Compound, Space group, System, Theory, Remark, Result
monoclinic ZrO2, -, "Ti-for-Zr substitution (Ti_Zr), net spin 1 μB at charge +1 and 0 μB at charge 0", DFT-HSE06, the same atoms are lower as another defect, configuration coordinate displacement ΔQ for the +1/0 transition 2.62 amu^½ Å; largest single-atom relaxation between charge states +1 and 0 0.24 Å
V_O near the HfSiO4/Si(001) interface, -, "7.4 Å into the amorphous HfSiO4 from interface 2, the lower (001) face of Si against HfSiO4, at a site bonded to 1 Hf + 1 Si", DFT-HSE06, one site in one model; a metastable level; not converged with the cell's size; a lower structure may be missing; this method missed its lab check; includes rebonding, configuration coordinate displacement ΔQ for the +2/+1 transition 10.0 amu^½ Å
monoclinic HfO2, "P21/c, #14", "interstitial F atom adjacent to a Ca-for-Hf substitution (F_i–Ca_Hf), net spin 1 μB at charge -2 and 0 μB at charge -3, in a metastable form at charge -2", DFT-HSE06, one charge is never the lowest (negative U), configuration coordinate displacement ΔQ for the -2/-3 transition 3.46 amu^½ Å; largest single-atom relaxation between charge states -2 and -3 0.23 Å
diamond cubic Si, -, "interstitial N atom adjacent to substitutional C (N_i–C_Si), net spin 0 μB at charge +1 and 1 μB at charge 0", DFT-r2SCAN, -, configuration coordinate displacement ΔQ for the +1/0 transition 1.74 amu^½ Å; largest single-atom relaxation between charge states +1 and 0 0.30 Å
hexagonal GaN, -, "Li-for-Ga substitution adjacent to an Al-for-Ga substitution (Li_Ga–Al_Ga), net spin 3 μB at charge +1 and 2 μB at charge 0", DFT-HSE06, the same atoms are lower as another defect; the spin is unsure, configuration coordinate displacement ΔQ for the +1/0 transition 1.76 amu^½ Å; largest single-atom relaxation between charge states +1 and 0 0.16 Å
interstitial C near the interface of nitrided SiO2 on 4H-SiC(11-20), -, "0.1 Å into the amorphous SiO2 from interface 2, bonded to 1 H + 1 N + 1 Si at charge +2, bonded to 1 O + 2 Si at charge -2", DFT-HSE06, one site in one model; one charge is only metastable; includes a wider rearrangement of the stack; its rebonding leaves an atom further out short of a bond; the defect moves or rebonds away from this site; this method missed its lab check; includes rebonding, configuration coordinate displacement ΔQ for the 0/-1 transition 21.2 amu^½ Å
3C-SiC, F-43m, "Co on Si's site, net spin 4 μB at charge -1 and 3 μB at charge -2", HISS, the spin is unsure, configuration coordinate displacement ΔQ for the -1/-2 transition 0.50 amu^½ Å; largest single-atom relaxation between charge states -1 and -2 0.04 Å
zinc-blende GaAs, "F-43m, #216", "Cl-for-As substitution (Cl_As), net spin 0 μB at charge +2 and 1 μB at charge +1", DD-r2SCAN, one charge is never the lowest (negative U), configuration coordinate displacement ΔQ for the +2/+1 transition 4.50 amu^½ Å; largest single-atom relaxation between charge states +2 and +1 0.57 Å
InGaZnO4, "P2/m, #10", "Zn-on-Ga antisite adjacent to a N-for-O substitution (Zn_Ga–N_O), with its cations ordered, on the O site with 2 Ga + 2 Zn neighbours at a mean 1.99 Å, net spin 2 μB at charge +2 and 1 μB at charge +1, in a metastable form at charge +1", DFT-r2SCAN, one charge is never the lowest (negative U), configuration coordinate displacement ΔQ for the +2/+1 transition 3.27 amu^½ Å; largest single-atom relaxation between charge states +2 and +1 0.20 Å
rhombohedral LaAlO3, R-3c, "vacancy of La, net spin 1 μB at charge -2 and 0 μB at charge -3", DD-r2SCAN, -, configuration coordinate displacement ΔQ for the -2/-3 transition 4.05 amu^½ Å; largest single-atom relaxation between charge states -2 and -3 0.22 Å
zircon-type HfSiO4, -, "Ni-for-Hf substitution (Ni_Hf), net spin 3 μB at charge -1 and 2 μB at charge -2", DFT-HSE06, -, configuration coordinate displacement ΔQ for the -1/-2 transition 2.24 amu^½ Å; largest single-atom relaxation between charge states -1 and -2 0.25 Å
quartz-type GeO2, -, "Ge vacancy (V_Ge), net spin 0 μB at charge -2 and 1 μB at charge -3, in a metastable form at charge -2", DFT-HSE06, one charge is never the lowest (negative U); an unsure charge correction, configuration coordinate displacement ΔQ for the -2/-3 transition 19.54 amu^½ Å; largest single-atom relaxation between charge states -2 and -3 1.63 Å